DFT results

When Ge2 Pb1 Si1 (P3m1) (ε$_{biax}$ = -0.8% in the (0001) plane) is calculated with r2SCAN, the mean density of states in a window of roughly ±0.4 eV centred on E$_F$ is 0.157 states/eV per atom.
We ran PBE+D3(BJ) on Al1 B5 N4 P2 (P3m1) and found that its mean atomic volume is 11 Å³ per atom.
We ran LDA on Ga1 Ti2 (P6$_3$/mmc) (under 7.5 GPa) (remark: without LO-TO splitting) and found that its highest-frequency Γ mode without LO–TO splitting is 328 1/cm.
When Ru3Ir5 (Amm2) is calculated with r2SCAN, the mean atomic volume is 14 Å³ per atom.
When O2 Sn1 (P4$_2$/nmc) is calculated with SCAN, the hole effective mass (harmonic mean over directions) is 1.058 m₀.
When C2 Si1 Zr1 (P3m1) is calculated with PBEsol, the ρ is 4.519 g/cm^3, the average nearest-neighbor distance is 1.984 Å, the a-axis lattice constant is 3.309 Å, the unit cell dimension c is 22.22 Å and the average nearest-neighbor distance at the 4-coordinate Zr site is 2.134 Å.
We ran PBE0@PBE on La2LuAlO6 (C2/m) (-3.6% uniaxial strain along [010], other dimensions held) and found that its calculated E$_g$ is 6.8 eV.
We ran PBEsol on In4Al2As3Sb3 (P3m1) and found that its E$_f$ is -0.1 eV per atom.